SevenNet-l3i5+D3(BJ) (machine-learned potential) run on Ba2OsBiO6 (space group R-3), at 3 GPa (remark: not the ground state; without LO-TO splitting) finished: ω_max(Γ) = 724 cm-1
DFT (PBEsol) run on ordered Mg0.5Hg0.5C2N2S2 (space group No. 82), cell parameters taken from CdHgC4N4S4 (remark: without LO-TO splitting) finished: ω_max(Γ) = 2155 cm-1
DFT-LDA run on TiFe2Sn (space group No. 225), cell parameters taken from TiRu2Sn (remark: doubtful) finished: lowest optical-branch frequency at the BZ center (negative for an imaginary mode) = 172.8 cm-1
HISS run on ordered Ge0.5Sn0.5STe (space group No. 156) finished: calculated band gap = 0.00 eV
vdW-DF-cx run on ordered PbGe0.5Si3.5 (space group No. 44) finished: DOS near EF (about ±0.2 eV) = 0.079 states/eV per atom
PET-OMat-S (machine-learned potential) run on ordered Zr0.5Ti0.5Ta2Mo3 (space group No. 12), under 5 GPa finished: lowest optical-branch frequency at the BZ center (negative for an imaginary mode) = 106.2 cm-1
DFT (PBEsol) run on MgInZr8Au2 (space group I4/mmm) finished: DOS near EF (about ±0.4 eV) = 0.885 states/eV per atom, Hill shear modulus = 34.94 GPa, Young's modulus (Voigt–Reuss–Hill average) = 93.81 GPa, second-order elastic constant C11 = 121.0 GPa, second-order elastic constant C12 = 74.39 GPa, second-order elastic constant C13 = 96.68 GPa
r2SCAN meta-GGA run on Ni2VPO7 (space group Cm) finished: net magnetic moment μ = 0.36 μ_B/atom